Calculated properties

Task: estimate the DFT-HSE06 result for CaYLi2In2 [P-3m1].
Answer: cell volume per atom 26 Å³/atom